r2SCAN+SOC gives the (0 0 1) face of Sc2GeTe4 in #2 (19.2 Å slab) (remark: doubtful: it includes the strain energy of another functional's geometry) a surface formation energy of 0.9 J/m².
PET-MAD-S 1.6 (machine-learned potential) gives La2PdPtGa4Al8 in #139 an E_f of -0.7 eV/atom.
HSE06 predicts that the (101) surface of MgZr4Rh5 in P4/mmm (12.7 Å film) has a calculated band-gap energy of 0.0 eV.
r2SCAN+D4+SOC gives a neutral tellurium monovacancy (V_Te) (site 2 of 2) in Zn5S3Te2 in #8 (supercell of 30 atoms) a calculated largest E_g near the Fermi energy of 0.884 eV and a calculated E_LUMO − E_HOMO of 0.884 eV.
LDA predicts that a neutral P-on-As antisite in CaNi4AsP2 in P4/mmm (32-atom cell) has a DOS within ~0.4 eV of E_F of 0.645 states/eV per atom.
PBEsol gives the (100) surface of SrMg2O3 in Immm (8.3 Å film) an IP of 4.2 eV.
PET-OMat-S (machine-learned potential) gives the (0 1 0) face of CoCuInBi in #26 (16.4 Å slab) a surface formation energy of 0.4 J/m².
PET-OMAD-S (machine-learned potential) predicts that a scandium atom occupying a vanadium lattice site (Sc_V) in A15 V3Au (substituted fraction x = 1/24) has a substitutional energy of 0.0 eV.